Calculated properties

r²SCAN+rVV10 gives HCl adsorbed on bare TaC(100) (coverage 0.78 per nm², intact) (remark: at best metastable, as a reacted form is lower in r2SCAN+rVV10) a minimum non-bonding separation of adsorbate H from surface C of 1.90 Å and a largest-magnitude change in Cl-H bond length on adsorption (signed) of 0.054 Å.
r²SCAN+rVV10 predicts that HCl on Si(111) terminated by one CH3 group per surface Si atom (coverage 0.87 × 10¹⁴ cm⁻², molecular state) has a minimum non-bonding separation of adsorbate H from surface C of 2.43 Å and a largest-magnitude change in Cl-H bond length on adsorption (signed) of 0.007 Å.
r²SCAN+rVV10 predicts that W(NtBu)2(NMe2)2 adsorbed on a free sheet of graphene (coverage 0.77 × 10¹⁴ cm⁻², molecular state) has a minimum non-bonding separation of adsorbate H from surface C of 2.74 Å.